* 4H-CSi, substitutional Mg on the Si site neighboring substitutional Ti on the Si site, 4H polytype, charge 0, spin 1, on the quasi-cubic site of Si and the quasi-cubic site of Si, about C1 symmetry, nucleus: Ti with 4 C at 1.91 to 2.03 Å, part of the defect, 4.98 Å from the atom with the most spin: r2SCAN on HSE06 geometries (remark: the ground state is unsure) Voronoi spin population of the atom 0.038 electrons